Calculated properties

At the MVS level, BaAuO2 in P6_3/mmc, No. 194 (+1.12% shear strain between [0001] and [11-20]) shows an electronic DOS in a window of about ±0.2 eV centered on the Fermi energy of 1.572 states/eV per atom.
According to PET-OMat-S (machine-learned potential), ordered Cd0.25Zn0.75Se0.5Te0.5 in R3m, No. 160 (+2.25% uniaxial strain along [11-20], other dimensions held) has a strain energy per atom of 3.125 meV per atom and a uniaxial normal stress (compression negative) of 1.556 GPa.
According to GGA-PBEsol, magnesium germanium phosphide in P-4m2, No. 115 (-0.5% uniaxial strain along [100]) (remark: without LO-TO splitting) has a highest Γ-point phonon frequency of 388 cm-1.
According to r2SCAN meta-GGA, Y3Sc5O4 in C2, No. 5 has a V/N of 17.3 A^3/atom.
According to PET-MAD-S 1.6 (machine-learned potential), Cd3Hg3Se2S4 in Cm, No. 8 (remark: without LO-TO splitting) has a highest Γ-point phonon frequency of 278 cm-1.
According to r²SCAN+D3(BJ), ordered Hf0.5Ti0.5Te2 in P2/m, No. 10 (at 6 GPa) has a wavenumber of the lowest-lying optical phonon at the Brillouin zone centre (negative if imaginary) of 87.02 cm-1.
According to HSE06 hybrid DFT, LuNa2GaS4 in I-4, No. 82 (remark: without LO-TO splitting) has a highest Γ-point phonon frequency of 356 cm-1.
At the optB88-vdW level, SrZrAsPO8 in Cm, No. 8 (remark: doubtful) shows a hole conductivity effective mass (directional harmonic mean) of 4.894 m0.